atomic Cl adsorbed on bare Rh(111), coverage 1.01 per nm² by RPBE -> shortest Cl-Rh bond length between adsorbate and surface 2.46 Å